With PBEsol, we obtain for PbFe2S3 in Cmcm a density of states within about 0.4 eV of the Fermi level of 0.765 states/eV per atom, a spin polarisation near the Fermi level of 0.38 % and a largest spin moment on one atom of 0.791 μB. With PBEsol+SOC, we obtain for GaInTeSe in P2/m, no. 10 a density of states within about 0.4 eV of the Fermi level of 0.394 states/eV per atom. Calculations on a neutral V_Mo center in Co6MoTa in P4/mmm, no. 123 (32-atom cell) with PBE yield a density of states within about 0.4 eV of the Fermi level of 1.037 states/eV per atom, a spin polarisation near the Fermi level of -46.29 % and a largest spin moment on one atom of 0.993 μB. Calculations on a Nb_Ti center in W2Ti in P-3m1, no. 164 (1 in 9) with PBE yield a density of states within about 0.4 eV of the Fermi level of 0.864 states/eV per atom. With r²SCAN+D3(BJ), we obtain for a neutral Ga_Al center in AlGaNAs in P3m1, no. 156 (36-atom cell) (remark: doubtful) a density of states within about 0.4 eV of the Fermi level of 0.093 states/eV per atom. Calculations on TiN (titanium nitride) with LAK (remark: doubtful: the k-mesh, or the interpolation on it, may be too coarse) yield a density of states within about 0.4 eV of the Fermi level of 0.405 states/eV per atom. With PBEsol, we obtain for a Ga_Al center in Al2PtRu in Fm-3m, no. 225 (25% Ga) a density of states within about 0.4 eV of the Fermi level of 0.373 states/eV per atom. With PBE, we obtain for Nb3Al8 in C2/m a density of states within about 0.4 eV of the Fermi level of 0.424 states/eV per atom, a shear modulus (Hill average) of 85.80 GPa and a Young's modulus (Hill average) of 209.8 GPa.